Within r2SCAN0, CsRb<sub>2</sub>Au<sub>3</sub>As<sub>2</sub> in C2/m is found to have a lowest photon energy hν with α ≥ 10 μm⁻¹ of 3.056 eV, a spectral reflectance at 589 nm of 24.52 %, a n(589 nm) of 2.961, an extinction coefficient k at 589 nm of 0.000, a n(193 nm) of 1.358 and an extinction coefficient k at 193 nm of 1.592.
Within DFT-PBEsol, Sr2In3GaS8 in P222 is found to have a lowest photon energy hν with α ≥ 10 μm⁻¹ of 3.007 eV, a spectral reflectance at 589 nm of 22.83 %, a n(589 nm) of 2.830, an extinction coefficient k at 589 nm of 0.000, a n(193 nm) of 2.073 and an extinction coefficient k at 193 nm of 2.195.
SnPtS4 in C2/m was studied in DFT (LDA), where its lowest photon energy hν with α ≥ 10 μm⁻¹ equals 1.546 eV, its spectral reflectance at 589 nm equals 40.61 %, its n(589 nm) equals 4.018, its extinction coefficient k at 589 nm equals 1.372, its n(193 nm) equals 1.925 and its extinction coefficient k at 193 nm equals 1.982.
AgLiCdSiSeS<sub>3</sub> in P1 was studied in hybrid DFT (HSE06), where its lowest photon energy hν with α ≥ 10 μm⁻¹ equals 4.053 eV, its spectral reflectance at 589 nm equals 15.77 %, its n(589 nm) equals 2.317, its extinction coefficient k at 589 nm equals 0.000, its n(193 nm) equals 2.417 and its extinction coefficient k at 193 nm equals 1.284.
Within MS0, zirconium tungstate in C2/c is found to have a lowest photon energy hν with α ≥ 10 μm⁻¹ of 3.930 eV, a spectral reflectance at 589 nm of 16.65 %, a n(589 nm) of 2.379, an extinction coefficient k at 589 nm of 0.000, a n(193 nm) of 2.041 and an extinction coefficient k at 193 nm of 1.229.
Within DFT-PBEsol, CsLiGeF<sub>6</sub> in C2 is found to have a lowest photon energy hν with α ≥ 10 μm⁻¹ of 7.030 eV, a spectral reflectance at 589 nm of 3.553 %, a n(589 nm) of 1.464, an extinction coefficient k at 589 nm of 0.000, a n(193 nm) of 1.666 and an extinction coefficient k at 193 nm of 0.018.
Within evGW@r2SCAN, GaIn<sub>2</sub>N<sub>3</sub> in Cc is found to have a lowest photon energy hν with α ≥ 10 μm⁻¹ of 2.311 eV, a spectral reflectance at 589 nm of 20.20 %, a n(589 nm) of 2.556, an extinction coefficient k at 589 nm of 0.409, a n(193 nm) of 2.389 and an extinction coefficient k at 193 nm of 1.261.
Within MN12-SX, Ca<sub>2</sub>MgV<sub>2</sub>O<sub>8</sub> in R-3m is found to have a lowest photon energy hν with α ≥ 10 μm⁻¹ of 5.671 eV, a spectral reflectance at 589 nm of 10.82 %, a n(589 nm) of 1.981, an extinction coefficient k at 589 nm of 0.000, a n(193 nm) of 2.124 and an extinction coefficient k at 193 nm of 1.131.